Calculated properties

| formula | system | theory | remark | log10 of the upper-bound first-order rate constant (s⁻¹) in the high-pressure limit at 200 °C | log10 of the upper-bound first-order rate constant (s⁻¹) in the high-pressure limit at 300 °C | log10 of the upper-bound first-order rate constant (s⁻¹) in the high-pressure limit at 400 °C |
|---|---|---|---|---|---|---|
| gas-phase reaction IrCl4 → IrCl3 + Cl | - | a collision-limit estimate on ωB97M(2)//PBE0-D3(BJ) | not checked against measurements; a ground state's spin is unsure | -7.1 | -2.9 | 0.0 |
| gas-phase reaction Ni(nacnac)2 → Ni(nacnac) + nacnac | nacnac: N,N'-dimethyl-2,4-pentanediiminato | a collision-limit estimate on r²SCAN-D4//PBE0-D3(BJ) | not checked against measurements | -19.4 | -12.4 | -7.4 |
| gas-phase reaction Ti(NHEt)(NMe2)3 → Ti(NMe2)3 + NHEt | - | a collision-limit estimate on PBE0-D3(BJ) | not checked against measurements | -17.9 | -11.4 | -6.8 |
| the gas-phase reaction TiBr(OMe)3 → Ti(OMe)3 + Br | - | a collision-limit estimate on ωB97M-V//PBE0-D3(BJ) | not checked against measurements; unsure, as CCSD(T) disagrees | -17.7 | -11.4 | -6.9 |
| gas-phase reaction BBr3(NH2Me) → BBr3 + MeNH2 | - | a collision-limit estimate on ωB97M(2)//PBE0-D3(BJ) | not checked against measurements | 3.0 | 5.7 | 7.6 |
| gas-phase reaction Y(NEt2)3 → Y(NEt2)2 + NEt2 | - | a collision-limit estimate on ωB97M(2)//PBE0-D3(BJ) | not checked against measurements | -18.4 | -11.5 | -6.7 |
| gas-phase reaction SbCl2(NEt2) → SbCl2 + NEt2 | - | a collision-limit estimate on CCSD(T)//PBE0-D3(BJ) | not checked against measurements | -7.1 | -2.5 | 0.7 |
| gas-phase reaction SiH3(SiMe3) → SiH3 + SiMe3 | - | a collision-limit estimate on ωB97M-V//PBE0-D3(BJ) | not checked against measurements | -18.3 | -11.9 | -7.5 |